Ti10Ge7 (P-31m), tantalum dopant on a titanium site (site 2 of 3), 1-in-20 replacement; HSE06; energy of substitution 0.31 eV
MgCu2SiS4 (Pmn21), W substituting for Cu, 1 in 8; optB86b-vdW (remark: doubtful: it includes the strain energy of another functional's geometry); energy of substitution 4.85 eV